DFT results

According to r2SCAN+rVV10, potassium indium phosphide (K$_6$InP$_2$) (No. 140) has an enthalpy of formation of -0.26 eV/atom.